Simulation summary

* baddeleyite-type HfO2, Mg_Hf-C_O pair, charge state +1, 3-fold coordinated O site, C1 symmetry: PBEsol at r2SCAN's lattice mean distance from C to 2 O neighbours (for the defect's C) 1.422 Å